Calculated properties

gaseous SiEt(OMe)3, name: ethyltrimethoxysilane; CCSD(T)//ωB97X-D3(BJ) (remark: not checked against measurements); vertical ionization potential: 10.19 eV; IE_ad: 9.02 eV